Calculated properties

the gas-phase dissociative electron attachment e⁻ + Nb(SiMe3)Cl4 → Nb(SiMe3)Cl3⁻ + Cl by r2SCAN-D4//ωB97X-D3(BJ) (remark: not checked against measurements) → thermochemical threshold at 0 K 1.28 eV